Task: estimate the ωB97M-V//ωB97X-D3(BJ) result for gaseous CHClBrI (name: bromochloroiodomethane).
Answer: I 5p weight in the excess-electron MO of the fragmented anion 98 % and √⟨r²⟩ for the orbital holding the added electron in the fragmented anion 1.6 angstrom